{"formula": "CsCrO₃F (cesium fluorochromate)", "sg": "Cc", "xc": "r2SCAN shifted to the HSE06 gap", "refractive index at 59° from [001] at a wavelength of 589 nm": 1.72, "n_b(589 nm)": 1.83, "principal refractive index at 589 nm (31° from a)": 1.91}
{"formula": "ordered Ba₂.₅Sr₀.₅Au₂", "sg": "C2/m", "xc": "r2SCAN meta-GGA", "elastic stiffness C46 [GPa]": -1.5}
{"formula": "Cs6Mn3Cl14", "sg": "P3", "xc": "r2SCAN+U+rVV10", "in-plane (ab) hole effective mass [m_0]": 44, "hole effective mass along the c axis [m_0]": 18}
{"formula": "CsMnO₄ (cesium permanganate)", "sg": "Pnma", "xc": "r2SCAN meta-GGA", "compression modulus [GPa]": 16}
{"formula": "Rh₃GaAl₂", "sg": "P4/mmm", "xc": "r2SCAN meta-GGA", "interband ε_2 at 0.5 eV": 16, "interband ε_2 at 0.75 eV": 20, "interband ε_2 at 1 eV": 21, "interband ε_2 at 1.25 eV": 19, "interband ε_2 at 1.5 eV": 17, "interband ε_2 at 2 eV": 14}
{"formula": "ordered C₂NSBr₀.₅Cl₀.₅", "sg": "Pnma", "xc": "r2SCAN+rVV10", "avg. Bader vol. (C) [Å^3]": 9.1, "avg. Bader vol. (N) [Å^3]": 18.2, "avg. Bader vol. (S) [Å^3]": 21.5, "avg. Bader vol. (Br) [Å^3]": 35.4, "avg. Bader vol. (Cl) [Å^3]": 29.1}
{"formula": "ScTiCuZn", "sg": "F4̄3m", "xc": "r2SCAN meta-GGA", "volume per atom [Å^3/atom]": 16}
{"formula": "Hf11N12", "sg": "P-1", "xc": "r2SCAN meta-GGA", "volume per atom [Å^3/atom]": 12}
{"formula": "V₂AsN", "sg": "P6₃/mmc", "xc": "r2SCAN meta-GGA", "occupation n_2p per N atom": 4.2, "DOS-weighted average of E − E_F over occupied N 2p states [eV]": -6.03}
{"formula": "CsPdP₂O₇", "sg": "C2", "xc": "r2SCAN meta-GGA", "electron DOS effective mass [m_0]": 6.0, "CB effective density of states at 300 K [cm⁻³]": 3.7e+20, "energy separation to the next conduction band of the same spin [eV]": 0.45, "hole effective mass [m_0]": 21, "DOS effective mass m*_DOS (holes) [m_0]": 13, "N_v at 300 K [cm⁻³]": 1.2e+21}
{"formula": "FrEuBr₃", "sg": "Cmcm", "xc": "HSE06 hybrid DFT", "computed smallest direct gap [eV]": 3.15, "computed fundamental gap including spin–orbit effects [eV]": 2.85}
{"formula": "Rb2Au2P2S6", "sg": "C2/m", "xc": "r2SCAN+rVV10 shifted to the HSE06 gap", "zero-frequency electronic refractive index": 2.29, "ε_∞": 5.22, "589 nm refractive index": 2.41, "zero-frequency electronic birefringence Δn(0)": 0.128, "optical birefringence at 589 nm": 0.147, "photon energy hν at the 1 per micron onset of direct absorption [eV]": 2.69}